Computed values

ordered Ga0.5Al0.5P (P3m1, no. 156) was studied in r2SCAN meta-GGA, where its volume equals 20.4 Å³ per atom.
Mg2Pb3Se5 (I4/mmm) (+1.6% uniaxial strain along [100], other dimensions held) was studied in PET-OMat-S (machine-learned potential), where its energy relative to the unstrained cell equals 1.622 meV/atom and its uniaxial stress, positive in tension equals 1.190 GPa.
Within GGA-PBEsol, CoRh (Fd-3m, no. 227) is found to have a density of states within about 0.4 eV of the Fermi level of 1.361 states/eV per atom, a spin polarisation near the Fermi level of -32.95 % and a largest spin moment on one atom of 1.923 μB.
C15 V2Hf (Fd-3m, no. 227) was studied in r2SCAN meta-GGA, where its density of states within about 0.2 eV of the Fermi level equals 2.422 states/eV per atom.